(1 0 0)-oriented ZrTa₂ surface (I4/mmm), d_slab = 8.4 Å
functional: LDA
work function: 3.75 eV